formula, case, theory, remark, result
hydrogen interstitial in low-density a-InGaZnO₄ with a density of 4.75 g cm⁻³, "N = 168 atoms, sample 1, EF − E_CBM = 0, with respect to ½H₂", HSE06 (relaxed in HSE06), a learned potential made the glass; not checked against measurements; includes a lasting rearrangement of the glass, formation energy E_f at the most favorable site for OH with two neighboring trapped electrons at charge -1 -0.41 eV
hydrogen interstitial defect in amorphous In-Ga-Zn oxide of metal composition In:Ga:Zn = 3:1:1, "N = 168 atoms, sample 5, EF − E_CBM = 0, with respect to ½H₂", DFT-r2SCAN, a learned potential made the glass; not checked against measurements, "formation energy at the most stable site in charge state +1 -1.34 eV; minimum E_form over sites (q = -1, non-hydride structures omitted at q = -1) 0.90 eV"
H interstitial in amorphous In-Ga-O (In:Ga = 3:1), "N = 180 atoms, sample 1, EF − E_CBM = 0, with respect to ½H₂", DD-PBE0, a learned potential made the glass; not checked against measurements; includes a lasting rearrangement of the glass, formation energy E_f at the most favorable site for OH with two neighboring trapped electrons at charge -1 -0.55 eV
interstitial H in amorphous Ga-Zn oxide (Ga:Zn = 1:5), "mean over samples, Fermi level at the conduction band minimum, against ½H2", HISS, a learned potential made the glass; not checked against measurements, "formation energy at the most stable site in charge state +1 -0.60 eV; minimum E_form over sites (q = -1, non-hydride structures omitted at q = -1) -0.13 eV"
interstitial H in amorphous In-Ga-Zn oxide (In:Ga:Zn = 4:1:1), "174-atom sample no. 2, Fermi level at the conduction band minimum, against ½H2", HSE06 (relaxed in HSE06), a learned potential made the glass; not checked against measurements; includes a lasting rearrangement of the glass, formation energy E_f at the most favorable site for OH with two neighboring trapped electrons at charge -1 0.28 eV
oxygen vacancy (V_O) in amorphous indium gallium oxide with In:Ga = 1:1, "N = 180 atoms, sample 1, EF − E_CBM = 0, with respect to ½O₂", DD-PBE0, a learned potential made the glass; not checked against measurements; corrected for the glass's own relaxation, formation energy at the most stable site in charge state +2 2.51 eV
oxygen vacancy (V_O) in amorphous gallium zinc oxide with Ga:Zn = 1:1, "N = 162 atoms, sample 4, EF − E_CBM = 0, with respect to ½O₂", DFT-HSE06, a learned potential made the glass; not checked against measurements; corrected for the glass's own relaxation, formation energy at the most stable site in charge state +2 3.04 eV; formation energy at the most stable site in charge state 0 2.80 eV
interstitial H in amorphous In-Ga-Zn oxide (In:Ga:Zn = 4:2:3), "168-atom sample no. 4, Fermi level at the conduction band minimum, against ½H2", DFT-r2SCAN, a learned potential made the glass; not checked against measurements; includes a lasting rearrangement of the glass, formation energy E_f at the most favorable site for OH with two neighboring trapped electrons at charge -1 0.45 eV
H interstitial in amorphous In-Zn-O (In:Zn = 1:5), "N = 150 atoms, sample 5, EF − E_CBM = 0, with respect to ½H₂", DD-PBE0, a learned potential made the glass; not checked against measurements; includes a lasting rearrangement of the glass, formation energy E_f at the most favorable site for OH with two neighboring trapped electrons at charge -1 0.19 eV
hydrogen interstitial defect in amorphous In-Sn-Zn oxide of metal composition In:Sn:Zn = 3:1:2, "N = 145 atoms, sample 1, EF − E_CBM = 0, with respect to ½H₂", DFT-r2SCAN, a learned potential made the glass; not checked against measurements, "formation energy at the most stable site in charge state +1 -1.50 eV; minimum E_form over sites (q = -1, non-hydride structures omitted at q = -1) 1.27 eV"
H interstitial in amorphous In-Ga-O (In:Ga = 1:2), "N = 180 atoms, sample 1, EF − E_CBM = 0, with respect to ½H₂", DFT-HSE06, a learned potential made the glass; not checked against measurements, "formation energy at the most stable site in charge state +1 -0.85 eV; minimum E_form over sites (q = -1, non-hydride structures omitted at q = -1) 0.48 eV"
oxygen vacancy in amorphous indium–gallium–zinc oxide (In:Ga:Zn atomic ratio 5:1:3), "N = 168 atoms, sample 1, EF − E_CBM = 0, with respect to ½O₂", DFT-r2SCAN, a learned potential made the glass; not checked against measurements; corrected for the glass's own relaxation, formation energy at the most stable site in charge state +2 1.40 eV
interstitial H in amorphous In-Zn oxide (In:Zn = 2:1), "168-atom sample no. 6, Fermi level at the conduction band minimum, against ½H2", DD-PBE0, a learned potential made the glass; not checked against measurements; includes a lasting rearrangement of the glass, formation energy E_f at the most favorable site for OH with two neighboring trapped electrons at charge -1 0.17 eV
oxygen vacancy (V_O) in amorphous gallium zinc oxide with Ga:Zn = 2:1, "N = 168 atoms, sample 7, EF − E_CBM = 0, with respect to ½O₂", HSE06 (relaxed in HSE06), a learned potential made the glass; not checked against measurements, formation energy at the most stable site in charge state 0 2.95 eV
hydrogen interstitial defect in amorphous In-Ga-Zn oxide of metal composition In:Ga:Zn = 1:3:2, "N = 168 atoms, sample 7, EF − E_CBM = 0, with respect to ½H₂", DFT-r2SCAN, a learned potential made the glass; not checked against measurements, "formation energy at the most stable site in charge state +1 -0.74 eV; minimum E_form over sites (q = -1, non-hydride structures omitted at q = -1) 0.54 eV; formation energy E_f at the most favorable site for OH with two neighboring trapped electrons at charge -1 0.07 eV"
hydrogen interstitial defect in amorphous In-Ga-Zn oxide of metal composition In:Ga:Zn = 3:2:1, "N = 174 atoms, sample 6, EF − E_CBM = 0, with respect to ½H₂", DD-PBE0, a learned potential made the glass; not checked against measurements, "formation energy at the most stable site in charge state +1 -0.88 eV; minimum E_form over sites (q = -1, non-hydride structures omitted at q = -1) 0.46 eV; formation energy E_f at the most favorable site for OH with two neighboring trapped electrons at charge -1 -0.22 eV"
V_O defect in amorphous Ga₂O₃, "N = 180 atoms, sample 2, EF − E_CBM = 0, with respect to ½O₂", DD-PBE0, a learned potential made the glass; not checked against measurements, formation energy at the most stable site in charge state +2 4.54 eV; formation energy at the most stable site in charge state 0 2.86 eV
an O vacancy in amorphous In-Ga-Zn oxide (In:Ga:Zn = 1:4:1), "174-atom sample no. 3, Fermi level at the conduction band minimum, against ½O2", HISS, a learned potential made the glass; not checked against measurements, formation energy at the most stable site in charge state +2 3.94 eV; formation energy at the most stable site in charge state 0 3.06 eV
hydrogen interstitial defect in amorphous In-Ga-Zn oxide of metal composition In:Ga:Zn = 1:1:2, "N = 162 atoms, sample 4, EF − E_CBM = 0, with respect to ½H₂", HISS, a learned potential made the glass; not checked against measurements, "formation energy at the most stable site in charge state +1 -0.95 eV; minimum E_form over sites (q = -1, non-hydride structures omitted at q = -1) 0.13 eV"
oxygen vacancy (V_O) in amorphous gallium zinc oxide with Ga:Zn = 1:2, "N = 156 atoms, sample 2, EF − E_CBM = 0, with respect to ½O₂", HISS, a learned potential made the glass; not checked against measurements; corrected for the glass's own relaxation, formation energy at the most stable site in charge state 0 3.44 eV
an O vacancy in amorphous In-Ga-Zn oxide (In:Ga:Zn = 1:3:6), "154-atom sample no. 3, Fermi level at the conduction band minimum, against ½O2", DFT-r2SCAN, a learned potential made the glass; not checked against measurements, formation energy at the most stable site in charge state +2 2.75 eV; formation energy at the most stable site in charge state 0 2.93 eV
oxygen vacancy in amorphous indium–gallium–zinc oxide (In:Ga:Zn atomic ratio 2:3:1), "N = 174 atoms, sample 6, EF − E_CBM = 0, with respect to ½O₂", HSE06 (relaxed in HSE06), a learned potential made the glass; not checked against measurements, formation energy at the most stable site in charge state +2 2.20 eV; formation energy at the most stable site in charge state 0 2.49 eV
an O vacancy in amorphous In-Ga-Zn oxide (In:Ga:Zn = 1:2:1), "171-atom sample no. 1, Fermi level at the conduction band minimum, against ½O2", HSE06 (relaxed in HSE06), a learned potential made the glass; not checked against measurements, formation energy at the most stable site in charge state +2 2.45 eV; formation energy at the most stable site in charge state 0 2.69 eV
H interstitial in amorphous In-Zn-O (In:Zn = 1:1), "N = 162 atoms, sample 3, EF − E_CBM = 0, with respect to ½H₂", DFT-HSE06, a learned potential made the glass; not checked against measurements; includes a lasting rearrangement of the glass, formation energy E_f at the most favorable site for OH with two neighboring trapped electrons at charge -1 0.79 eV